Computed values

Formula; Symmetry; Case; Functional; Result
TiSi3C4; Amm2; vanadium-for-Ti substitution, 1 of 6 replaced; PBE0-1/3; "calculated E_LUMO − E_HOMO 3.057 eV; net spin magnetic moment per cell 1 μB; largest on-site spin moment 0.873 μB"
WMoAl2N4; P3m1; -; PBEsol; calculated E_LUMO − E_HOMO 0.000 eV